First-principles data

1. hexagonal AlB₅N₆ [P6̄2m]: r²SCAN+D3(BJ) (remark: doubtful) conduction-band effective mass 0.77 m0
2. MoSe2, sheet, on the lattice of MoS2: DFT-LDA conduction-band effective mass 0.53 m0
3. tetragonal HgZnSiSe₂S₂ [P4̄], biaxial ε_∥ = +1.5%, (110) plane: optB86b-vdW conduction-band effective mass 0.18 m0
4. monoclinic Pb₂LaNbO₆ [C2/m]: DFT (PBE) conduction-band effective mass 0.36 m0
5. rhombohedral ordered MgSn₀.₅Ge₀.₅O₃ [R3]: rSCAN conduction-band effective mass 0.32 m0
6. trigonal Ga₅AlN₆ [P3m1], biaxial ε_∥ = -1.5%, (0001) plane: DFT (PBEsol) conduction-band effective mass 0.20 m0
7. rhombohedral ordered LiTa₀.₅Nb₀.₅O₃ [R3̄], uniaxial ε_[0001] = +1.5%, ε_⊥ = 0: DFT (PBE) conduction-band effective mass 0.62 m0
8. tetragonal Ba₂ZrSnO₆ [P4/mmm]: r2SCAN meta-GGA conduction-band effective mass 0.32 m0